Calculated properties

crystal & case & theory & remark & result \\
\hline
a-InGaZnO$_4$ & O atom (bonded to 3 In; 2.94 Å from the defect) at an O vacancy (charge +2; the missing O was bonded to 2 In, 1 Ga and 1 Zn; nearest metals In at 2.3 Å, In at 2.3 Å, Zn at 2.5 Å, Ga at 2.9 Å and Ga at 3.2 Å) & HSE06 on r²SCAN geometries & such values missed their lab check; a learned potential made the glass & ¹⁷O QCC (C_Q) 5.59 MHz \\
bare W(110) & C atom (in CO; bonded to O, and to 4 W of the surface) of the adsorbed product of the step CoCp(CO)2 → Co(C5H5)(CO)* + CO*, coverage 0.88 per nm² & r²SCAN on r²SCAN+rVV10 geometries & the product may have lower forms & C Bader charge (ground state) 0.07 e; Bader charge of C with the core hole (hole charge included) -0.54 e; Bader electron gain ΔN of the adsorbate in response to core ionization (overestimates the transferred charge) 1.08 \\